| crystal | case | functional | remark | result |
|---|---|---|---|---|
| O vacancy with added H near the amorphous HfO2/amorphous Al2O3 interface | 0.1 Å into the a-Al2O3 from interface 1 | HISS | one site in one model; the same calculation in HSE06 missed its lab check | ε(+1/-1) − E_VBM, a-HfO2 5.35 eV |
| near-interface oxygen vacancy in a-HfO2/a-SiO2 | 2.7 Å into the a-HfO2 from interface 1 | TASK | one site in one model; includes a wider rearrangement of the stack; a lower structure may be missing; the same calculation in HSE06 missed its lab check | ε(+2/+1) − E_VBM, a-HfO2 3.67 eV |